In2GaP2As (I-4m2) | MACE-MPA-0 (machine-learned potential) | volume: 25.6 Å³/atom